r²SCAN+rVV10 run on Ge7Sn (space group No. 156), (0001) biaxial strain, ε = +1% finished: volume = 24.5 A^3/atom
PBE0@PBE run on SnHfO4 (space group No. 65), (100) biaxial strain, ε = -0.8% finished: calculated smallest direct gap = 4.743 eV
PBE run on SnBaN3 (space group No. 221), under 6 GPa pressure finished: N(E) within ~0.2 eV of E_F = 1.107 states/eV per atom
revPBE run on AlGaIn2N4 (space group No. 156), under 12 GPa pressure finished: calculated band-gap energy = 0.83 eV
PBE run on In2BPSb2 (space group No. 12) finished: E_f = 0.23 eV/atom
PET-OMat-S (machine-learned potential) run on ZnBeSeTe (space group No. 156), (0001) biaxial strain, ε = -1.5% finished: volume = 22.6 A^3/atom
PBEsol run on TaWCo6 (space group P-6m2) finished: E_f = -0.21 eV/atom
r²SCAN+D3(BJ) run on Hg3K2Si2S8 (space group No. 5) finished: directional harmonic mean hole mass ⟨1/m_h*⟩⁻¹ = 0.735 m_0
PBE+D3(BJ) run on ReMoS4 (space group No. 8), -1.2% uniaxial strain parallel to [010] finished: N(E) within ~0.2 eV of E_F = 0.424 states/eV per atom, energy relative to the unstrained structure = 1.288 meV atom⁻¹, stress along the uniaxial loading direction (positive for tension) = -2.064 GPa
PBE run on NiTiSi2 (space group No. 123) finished: N(E) within ~0.2 eV of E_F = 0.478 states/eV per atom, mean carrier speed at the Fermi energy = 4.166 10⁵ m/s, isotropic shear modulus μ (Hill approximation) = 44.34 GPa, Hill Young's modulus E_H = 121.5 GPa, elastic stiffness c11 = 193.1 GPa, elastic stiffness c12 = 161.9 GPa
SevenNet-0+D3(BJ) (machine-learned potential) run on In3ScO6 (space group No. 164) finished: elastic stiffness c44 = 53.64 GPa, ν (Hill average) = 0.361, aggregate compressional wave velocity V_P = 6.038 km/s, transverse sound velocity v_t of the polycrystalline aggregate = 2.814 km/s, elastic Debye temperature θ_D = 396.9 K
PBEsol run on BiBa4Sb (space group No. 107), (001) biaxial strain, ε = -3% finished: calculated band-gap energy = 0.00 eV
PBE+D3 run on Al4TeSe2S (space group No. 156), in the Ga4TeSe2S lattice finished: electron effective mass = 0.42 m_0
PET-MAD-S 1.6 (machine-learned potential) run on HgZnMgTe3 (space group No. 20) finished: isotropic shear modulus μ (Hill approximation) = 16.12 GPa, Hill Young's modulus E_H = 42.72 GPa, highest Γ-point phonon frequency of the simulation cell = 274.5 cm-1, relative energy vs. Imm2 ordering = 0.629 meV atom⁻¹
PBEsol run on Al2InYN4 (space group No. 10) finished: In-site bond length averaged over the 6 nearest neighbours = 2.316 angstrom
PBEsol run on Al2In4N3As3 (space group No. 25) finished: unit-cell parameter a = 3.625 angstrom, unit-cell edge length b = 3.915 angstrom, c = 16.16 angstrom, ρ_calc = 5.646 g/cc, ⟨d_NN⟩ = 2.230 angstrom, smallest first-neighbour distance of arsenic = 2.420 angstrom